First-principles data

| Formula | Space group | Method | Theoretical band gap E_g [eV] |
|---|---|---|---|
| Ca₃GaN₃ | P6₃/m | an optimally tuned hybrid with spin-orbit coupling | 1.99 |
| AgCu₁₅Si₈Se₁₆S₈ | P1 | r2SCANh | 1.82 |